Compound, Space group, Case, Method, Remark, Result
4H-SiC, P63mc, "interstitial Pt, 4H polytype, charge -1, spin 1/2, about C1 symmetry, nucleus: Si with 4 C at 1.84 to 1.89 Å, 2.98 Å from the atom with the most spin", PBEsol on HSE06 geometries, "rough, as it's sensitive to the k-mesh; the isotropic part lacks core polarization", isotropic ²⁹Si hyperfine coupling a -21.9 MHz; axial ²⁹Si hyperfine coupling b (A∥ = a + 2b) -1.45 MHz
a bilayer of ZrSSe (Se-Zr-S from the bottom) on ZrSe2 in AbC BcA stacking, -, "sites lettered from the bottom, anions in capitals, strained to a common lattice", optB86b-vdW, not checked against measurements, valence band maximum relative to the vacuum above -5.584 eV; conduction band minimum relative to the vacuum above -5.358 eV
"aqueous conversion of [Hf(C3H2O4)(OH)(H2O)5]⁺ (square antiprismatic, singlet, ligand bound by 2 carboxyl O) to [Hf(C3H2O4)(OH)(H2O)4]⁺ (pentagonal bipyramidal, singlet, ligand bound by 2 carboxyl O)", -, "balanced by liquid water; ligand, in any protonation state: malonate", LC-ωPBE-D3(BJ)/SMD//B3LYP-D4 with no outer waters, not checked against measurements, standard Gibbs energy change at 25 °C -21.7 kJ/mol
a-InGaZnO (In:Ga:Zn = 2:3:1), -, "11 non-hydroxyl O atoms (those within 4 Å of the defect) at interstitial H (charge +1; as a hydroxyl; nearest metals Ga at 2.3 Å, Zn at 2.5 Å, In at 2.6 Å, Ga at 3.0 Å and In at 3.2 Å)", DFT-r2SCAN, "not checked against measurements; a learned potential made the glass; without the cell's charged background, about 0.2 eV higher per unit of positive charge", mean initial-state O 1s binding-energy shift (relative to the same atoms without the defect) 0.14 eV
AlHBr–Br bond-breaking step AlHBr2* → AlHBr* + Br* on Al-terminated D023-ZrAl3(110), -, -, harmonic transition-state theory on RPBE//rev-vdW-DF2, -, "log10 of the forward rate constant in s⁻¹ (200 °C) 10.2; log10 of the forward rate constant in s⁻¹ (300 °C) 10.6; log10 of the forward rate constant in s⁻¹ (400 °C) 10.9; log10 of the backward rate constant in s⁻¹ (300 °C, per site at unit coverages) 10.7; log10 of the reaction probability per collision from the gas (300 °C) 0.0"
monolayer Ga2Se2Te in the α-In2Se3 structure with atomic sequence Se–Ga–Se–Ga–Te from bottom to top, -, "the polar form is the one with its fourfold metal below, in a form that is polar, but stacked as AbBaC, on the polar form's lattice", DFT-PBEsol, "not checked against measurements; rough, as the gap is nearly or fully closed; the gap closes away from the polar form, so it's sensitive to the k-mesh", energy relative to the polar form 16.76 meV per 5-atom cell
wurtzite AlN, P63mc, "Zn on Al's site next to Zr on Al's site, charge +1, spin 1/2, about Cs symmetry, nucleus: Al with 4 N at 1.87 to 1.90 Å, 1.9 Å from the atom with the most spin", PBEsol on HSE06 geometries, the isotropic part lacks core polarization, isotropic ²⁷Al hyperfine coupling a -15.6 MHz; axial ²⁷Al hyperfine coupling b (A∥ = a + 2b) 0.69 MHz
H/Si(100)-(2×1) at 1 ML coverage (one H on each dimerized Si), -, "band of the Si-H stretch of SiH bonded to three Si (3 modes per cell) at the reacting site after the step Si-H* + Hf(OMe)4 → Si-Hf(OMe)3* + MeOH, 1.2 nm² cell", r²SCAN+rVV10, the product may have lower forms, harmonic wavenumber of the band's lowest mode 2124 cm-1; harmonic wavenumber of the band's highest mode 2139 cm-1
diamond (C), -, "complex of a substitutional As dopant and a substitutional Be dopant, charge 0, spin 1/2, about C3v symmetry, nucleus: C with 3 C at 1.52 Å and 1 As at 1.80 Å, 1.8 Å from the atom with the most spin, mean of 3 alike", DFT-HSE06, -, principal ¹³C hyperfine value (smallest in size) 4.27 MHz; principal ¹³C hyperfine value (middle in size) 4.56 MHz; principal ¹³C hyperfine value (largest in size) 12.9 MHz; core-polarization part of the isotropic ¹³C hyperfine coupling -2.17 MHz
"wurtzite ZnO doped with In (12.5% of cation sites), charge-compensated by cation vacancies (6.25% of cation sites)", -, "stress-free, one quasi-random Zn39In6O48 cell, lowest unconstrained path found for polarization reversal in 48 formula units", DFT-PBEsol, not checked against measurements, switching barrier 42.1 meV per formula unit
gas-phase dissociation MoCl(NCMe)2⁻ → MoCl(NCMe)⁻ (rearranged) + MeCN, -, NCMe: acetonitrile, ωB97M-V//ωB97X-D3(BJ), not checked against measurements; the ion may have a lower form, dissociation energy at 0 K 1.67 eV
bare (001) surface of monoclinic HfO2, -, "surface Hf atom (bonded to 5 O, and to F of the adsorbate; 0.9 Å below the adsorbate-free surface's top heavy atom; Hf-O 1.92 to 2.41 Å, Hf-adsorbate F 2.08 Å) beside reacted hexafluorobutadiene (split into C4F4 (on Hf and O) and 2 × F (on Hf)), coverage 0.95 per nm²", PBEsol ΔSCF on r²SCAN+rVV10 geometries, "its lab check passed, but had no case like this; the surface is metastable, as it has a lower form; other products may be lower; less sure for a transition metal in a compound", core-level Hf 4f7/2 binding-energy shift (relative to the substrate's own line) 0.33 eV
an N vacancy with added F near the interface of Al2SiO5 on GaN(0001), -, "1.5 Å into the GaN from interface 1, the Ga face, (0001), of GaN against Al2SiO5", DFT-HSE06, one site in one model; shallow levels aren't counted; its depth differs with its charge, stable charge with the Fermi level at the VBM of GaN 2 e; stable charge with the Fermi level at the CBM of GaN 0.00 e
glassy ZrF4, -, "reaction Zr* + 4 F* + 3 SiH4(g) → Zr vacancy + ZrH3F(g) + 3 SiH3F(g) at a top Zr atom (originally bonded to 6 F), 1.39 nm² cell", RPBE//r²SCAN+rVV10, r2SCAN+rVV10 missed its lab check on which materials etch; one site of one small amorphous model, overall reaction energy per atom removed 5.10 eV
bare hexagonal La2O3(0001), -, "ordered monolayer of the thiol C8H18S (R-SH → RS* + H*, R = octyl, H* on a surface anion), 3.74 molecules per nm², 2 per cell", rev-vdW-DF2, this kind of calculation missed its lab check; such tilts were far too large; includes a rearrangement of the surface, mean tilt of the tails from the surface normal 47 degrees
sinoite (Si2N2O), -, "complex of Al incorporated on the Si sublattice and Al incorporated on the Si sublattice, charge +1, spin 3/2, about C1 symmetry, nucleus: N with 2 Si at 1.77 Å and 1 Al at 1.90 Å, 2.88 Å from the atom with the most spin", r²SCAN on HSE06 geometries, in a test radical the isotropic part was over 25% off the all-electron value, isotropic ¹⁴N hyperfine coupling a 12.8 MHz; axial ¹⁴N hyperfine coupling b (A∥ = a + 2b) 10.3 MHz
tetragonal (P42/nmc) HfO2 with Ca on 3.12% of the cation sites and W on 3.12% of the cation sites, -, "stress-free, one quasi-random Hf30CaWO64 cell", HSE06 on r²SCAN+rVV10 geometries, not checked against measurements, highest filled level relative to the polar Pca21 phase's (aligned at the anions) -0.14 eV; lowest empty level relative to the polar Pca21 phase's (aligned at the anions) 0.18 eV
BiSbTe3, #10, "F incorporated on the Te sublattice, an ordered alloy, on the 1e site with 2 Sb + 4 Bi neighbours at a mean 3.23 Å", DFT-HSE06, "an unsure finite-size correction; spin-orbit coupling matters here, and is left out; this method missed its lab check", transition level above valence band (+1/-1) 0.48 eV; transition level below conduction band (+1/-1) 0.15 eV
free-standing (201) slab of antipolar orthorhombic (Pbca) ZrO2 with 12 cation layers, -, "indexed on a 10.1 × 5.3 × 5.1 Å cell, bare", one-shot HSE06 on r²SCAN+rVV10 orbitals and geometries, not checked against measurements, surface energy (mean of both faces) 1.44 J/m²; energy relative to the bulk monoclinic (P21/c) phase 336.9 meV per cation; energy of the crystal that it was cut from relative to the bulk monoclinic (P21/c) phase 54.5 meV per cation
Q³ α-cristobalite SiO2(101) surface (4.9 SiOH nm⁻²), -, "band of the bend of CH bonded to two C and Hf (mixed with the Si-O stretch of OH bonded to Si; the 4th highest in wavenumber of 5 such; 5 modes per cell) at the reacting site after the step O-Hf(C5H5)2Cl* + H2O → O-Hf(C5H5)2(OH)* + HCl (earlier: HfCp2Cl2 binds at O-H and loses Cl as HCl), 1.6 nm² cell", rev-vdW-DF2, such values missed their lab check in r2SCAN+rVV10; the product may have lower forms, harmonic wavenumber (intensity-weighted mean) 916 cm-1
HfCl4···(CH3)3CNH2 reactant complex on the gas-phase protonolysis pathway to Hf((CH3)3CNH)Cl3 + HCl, -, singlet, ωB97X-D3(BJ), -, entropy at 298 K and 1 bar relative to the separated reactants -161.9 J/(mol K); total Hirshfeld charge on the first reactant's atoms -0.23 e
unpassivated Cu(100) surface, -, "reaction AlMe3 → AlMe2* + Me* (dissociative adsorption), 1.01 nm² cell", transition-state theory on rev-vdW-DF2//r²SCAN+rVV10, r2SCAN+rVV10 missed its lab check on barriers; the saddle may be that of another motion, "log10 of the rate constant of crossing the barrier in s⁻¹ (from the adsorbed state, 100 °C) 9.1; log10 of the rate constant of crossing the barrier in s⁻¹ (from the adsorbed state, 200 °C) 9.8; log10 of the rate constant of crossing the barrier in s⁻¹ (from the adsorbed state, 300 °C) 10.4; log10 of the rate constant of crossing the barrier in s⁻¹ (from the adsorbed state, 400 °C) 10.7"
uncovered (111) face of platinum, -, "C atom (in C9H15Pt; bonded to 3 H and Pt; 5.7 Å above the adsorbate-free surface's top heavy atom) of the adsorbed product of the step Pt(MeCp)Me3 → C9H15Pt* + H* (Pt(MeCp)Me3 dissociates at a C-H bond of the ring's methyl), coverage 0.94 per nm²", r²SCAN ΔSCF on r²SCAN+rVV10 geometries, not checked against measurements; the program warned about the relaxation's electronic state; the product may have lower forms, "initial-state part of the C 1s shift (relative to C bonded to 3 H and Pt in gaseous Pt(MeCp)Me3, after adding the adsorbate-free surface's work function) 2.19 eV"
Si-O bond breaking by HF2⁻(aq) in SiO2 modeled as a Si(OH)2F-OSiH3 cluster, -, "6 further explicit waters, etchant at 1 mol/L, associative path", ωB97M-V/C-PCM//B3LYP-D4, this method missed its lab check, "Gibbs energy of the reactant complex relative to the separated reactants (25 °C) 23.5 kJ/mol; Gibbs energy of the first transition state relative to the separated reactants (Si-F forms, 25 °C) 42.9 kJ/mol; Gibbs energy of the first intermediate relative to the separated reactants (adduct, 25 °C) 16.4 kJ/mol; Gibbs energy of the second intermediate relative to the separated reactants (adduct, 25 °C) 29.9 kJ/mol; Gibbs energy of the third transition state relative to the separated reactants (Si-O breaks, 25 °C) 31.4 kJ/mol; Gibbs energy of the product complex relative to the separated reactants (25 °C) 15.0 kJ/mol"
RuAl, Pm-3m, "Bi migration by the vacancy mechanism, on Al's site, paired with a vacancy of Al", DFT-r2SCAN, not checked against measurements; a structure wasn't relaxed in its final electronic state; an upper bound; activation energies built on it missed their lab check, migration barrier (in all three dimensions) 3.63 eV; top of the highest hop in which the guest moves (above the lowest guest-vacancy pair) 3.23 eV
amorphous In-Zn oxide (In:Zn = 5:1), -, "In atom (neighbours O at 2.09, 2.15, 2.15, 2.19, 2.20 and 2.22 Å; nearest metal In at 3.07 Å; 2.77 Å from the defect) at interstitial H (charge +1; as a hydroxyl; nearest metals In at 2.6 Å, In at 2.6 Å, In at 2.6 Å, In at 2.8 Å and Zn at 2.8 Å)", HSE06 ΔSCF on r²SCAN geometries, "not checked against measurements; a learned potential made the glass; includes a lasting rearrangement of the glass; without the cell's charged background, about 0.2 eV higher per unit of positive charge", core-level In 3d binding-energy shift (relative to its element's mean in the defect-free film) -0.37 eV
SiH3CH3* dissociation to SiH2CH3* and H* on the Ni/Si-terminated NiSi(111) surface at a preadsorbed CH2CHCH2 coverage of 1.7 nm⁻², -, 1.16 nm² cell, harmonic transition-state theory on rev-vdW-DF2, this method missed its lab check on clean surfaces' barriers, "log10 of the forward rate constant in s⁻¹ (200 °C) 11.6; log10 of the forward rate constant in s⁻¹ (300 °C) 11.6; log10 of the forward rate constant in s⁻¹ (400 °C) 11.6; log10 of the backward rate constant in s⁻¹ (300 °C, per site at unit coverages) 2.6; log10 of the reaction probability per collision from the gas (300 °C, if the layer doesn't block it) -0.4"
Al(CH3)2Cl* → Al(CH3)Cl* + CH3* on Al-terminated Al3Ta(110) with 8.6 CH3 nm⁻² preadsorbed, -, 1.4 nm² cell, rev-vdW-DF2, "this method missed its lab check on clean surfaces' barriers; the layer has a lower arrangement that the search missed; the layer rearranges into a higher form than its reference, and a lower one may exist; the clean surface was searched harder than the layer; it binds differently on the clean surface; the clean surface's value is doubtful", "energy of the transition state less that on the clean surface, both relative to the gas 3.43 eV"
a-InGaZnO (In:Ga:Zn = 2:1:3), -, "In atom (neighbours O at 2.07, 2.20, 2.25 and 2.36 Å; H at 1.76 Å; nearest metal In at 3.29 Å; 1.76 Å from the defect) at an O vacancy holding two H (charge 0; as two H on metals; the missing O was bonded to 3 In and 1 Zn; nearest metals In at 2.0 Å, Zn at 2.3 Å, In at 2.5 Å, In at 2.5 Å and Zn at 2.6 Å)", HSE06 on r²SCAN geometries, "such values missed their lab check, which had only other elements; a learned potential made the glass", quadrupole coupling C_Q of ¹¹⁵In -480 MHz; field-gradient asymmetry η 0.07
near-interface Ge vacancy in SiO2/Si0.75Ge0.25(110) (Si0.75Ge0.25 pseudomorphic to Si), -, "6.8 Å into the Si0.75Ge0.25 from interface 1, at a site bonded to 1 Ge + 3 Si", HISS, one site in one model; a nearby site is lower; a lower state of another sort isn't counted; the same calculation in HSE06 missed its lab check, transition level above valence band of Si0.75Ge0.25 (0/-1) 0.66 eV; transition level above valence band of Si0.75Ge0.25 (-1/-2) 0.86 eV
MgO, Fm-3m, "Tc on Mg's site, charge 0, spin 1/2, about D4h symmetry, nucleus: Tc with 6 O at 2.15 to 2.21 Å, part of the defect and with the most spin", DD-PBE0 on HSE06 geometries, "transition-metal guests' couplings missed their lab check; the orbital term is left out, and may be large", isotropic ⁹⁹Tc hyperfine coupling a -408 MHz; axial ⁹⁹Tc hyperfine coupling b (A∥ = a + 2b) -133 MHz
GeSe glass, -, "reaction Ge-Ge + H2 → Ge-H + H-Ge of one molecule with one Ge-Ge bond, at one 2.65 Å bond picked for a low transition state, with the attacked Ge bonded to 2 Se and 2 Ge, and the leaving Ge to 2 Se and 2 Ge at angles of 92°, 114° and 116° to the bond", r²SCAN+rVV10, a learned potential made the glass, zero-point correction to the energy of the molecule beside the bond before it reacts (relative to the free gas and the empty glass) 0.10 eV; zero-point correction to the transition-state energy (relative to the free gas and the empty glass) 0.07 eV; zero-point correction to the reaction energy (from the free gas and the empty glass) 0.13 eV